| Compound | System | Functional | Remark | Reaction energy at infinite separation of the adsorbed species [eV] |
|---|---|---|---|---|
| the reaction N2O* → N2* + O* on Mo(110) precovered with 2.3 acac per nm² | 1.75 nm² cell, acac: acetylacetonate | r2SCAN+rVV10//rev-vdW-DF2 | not checked against measurements; the layer rearranges into a higher form than its reference, and a lower one may exist; an adsorbed state may be short-lived; it may split as it lands; the layer has a lower arrangement that the search missed | -3.34 |
| the reaction SiH3I* → SiH2I* + H* on Co/Si-terminated CoSi2(110) | - | RPBE//rev-vdW-DF2 | not checked against measurements | -0.16 |
| reaction CH$_{3}$OH* → CH$_{3}$* + OH* on Ru(0001) precovered with 1.3 PhEt per nm² | 1.59 nm² cell, PhEt: ethylbenzene | rev-vdW-DF2 | not checked against measurements | -0.83 |
| Al(CH$_{3}$)$_{3}$* → Al(CH$_{3}$)$_{2}$* + CH$_{3}$* on the (110) face of CoAl, Al/Co-terminated, with 3.3 PF$_{3}$ nm⁻² preadsorbed | surface cell area 0.91 nm² | RPBE//rev-vdW-DF2 | this method puts whole depositions too far uphill; it may split as it lands; an adsorbed state may be short-lived | -1.24 |
| the reaction Hf(CH3O)(MeCp)(CH3)* → Hf(CH3O)(MeCp)* + CH3* on Si-terminated HfSi(210) (axes b < c < a) | - | r2SCAN+rVV10//rev-vdW-DF2 | this method puts whole depositions too far uphill | 0.62 |
| the reaction MeCpH* → (MeCp)* + H* on Ir(100) | MeCpH: 1-methylcyclopentadiene | optB88-vdW//rev-vdW-DF2 | not checked against measurements | -0.66 |
| H atom transfer from adsorbed AlH$_{2}$(CH$_{2}$CHCH$_{2}$) to the Al-terminated NiAl(100) surface, leaving AlH(CH$_{2}$CHCH$_{2}$)* | - | optB88-vdW//rev-vdW-DF2 | this method puts whole depositions too far uphill | -0.11 |
| reaction Al(C$_{2}$H$_{5}$)I$_{2}$* → AlI$_{2}$* + C$_{2}$H$_{5}$* on Al-terminated D0₂₃-ZrAl$_{3}$(110) | - | rev-vdW-DF2 | this method puts whole depositions too far uphill | 0.11 |